Calculated properties

| Compound | Symmetry | Theory | Result |
|---|---|---|---|
| intermetallic LaZnGa₄ | P6/mmm | r²SCAN | Zn quadrupolar coupling magnitude 4.03 MHz; Zn NQR frequency ν_NQR (highest line) 1.21 MHz; electric field gradient V_zz at Ga 1.53 ×10²¹ V/m²; EFG asymmetry parameter η at the Ga site 0.00; Ga quadrupolar coupling magnitude 6.31 MHz; Ga NQR frequency ν_NQR (highest line) 3.16 MHz |
| barium indium aluminum selenide Ba₂InAlSe₅ | Cmc2₁ | r2SCAN+rVV10 | Al quadrupolar coupling magnitude 3.62 MHz; Al NQR frequency ν_NQR (highest line) 0.976 MHz |
| PaOI | R3̄m | r2SCAN+rVV10 | I quadrupolar coupling magnitude 164 MHz; I NQR frequency ν_NQR (highest line) 49.3 MHz |
| intermetallic VNiPd₆ | P4/mmm | r²SCAN | Ni quadrupolar coupling magnitude 42.3 MHz; Ni NQR frequency ν_NQR (highest line) 21.1 MHz |